Calculated properties

Ni6Cu7Al (Amm2), Zn substituting for Ni (site 1 of 6), 16.7% Zn
functional: r²SCAN
D(E) averaged from about 0.4 eV below to about 0.4 eV above E<sub>F</sub>: 0.697 states/eV per atom
near-E<sub>F</sub> spin polarization: -40.12 %
total spin magnetic moment of the cell: 1.871 Bohr magnetons
largest local magnetic moment (spin contribution): 0.550 Bohr magnetons